DFT results

sodium manganese oxide Na₂MnO₄ (Fd3̄m) by DFT (PBEsol) => energy width W of the d bands nearest the Fermi level 0.78 eV, largest hopping integral in the frontier d bands 0.104 eV, frontier d-level spread 0.00 eV